DFT results

## hexagonal La2O3, point defect Si_La, charge -1, atom: O with 1 Si at 1.82 Å and 5 La at 2.59 to 2.97 Å, 1.8 Å from the defect
PBEsol ΔSCF on r²SCAN geometries results
remark: such values missed their lab check
oxygen 1s core-electron binding energy minus its value at the same site in the defect-free lattice: 0.84 eV
O 1s core-level binding energy shift relative to the average over O sites in the perfect crystal: 0.59 eV

## oxygen vacancy in amorphous In–Ga–Zn–O (In:Ga:Zn = 1:3:2), E_F at the CBM, referenced to ½O2
HSE06 hybrid DFT results
remark: a learned potential made the glass; not checked against measurements
root-mean-square deviation of the formation energy from its site average, charge +2: 0.64 eV
root-mean-square deviation of the formation energy from its site average, charge 0: 0.38 eV